{"compound": "ZrRuAl", "space_group": "P-62m, #189", "system": "(10-10) surface, thickness t = 14.7 Å", "method": "r2SCAN", "avg. NN distance r_NN [Å]": 2.603, "vertical distance between the film's topmost and bottommost nuclei [Å]": 12.80, "minimum nearest-neighbour distance [Å]": 2.523}
{"compound": "Zr5Sb3", "space_group": "P6_3/mcm, #193", "system": "neutral Sb self-interstitial (Sb_i), 48 atoms/cell", "method": "HSE06", "electronic DOS in a window of about ±0.4 eV centered on the Fermi energy [states/eV per atom]": 0.607}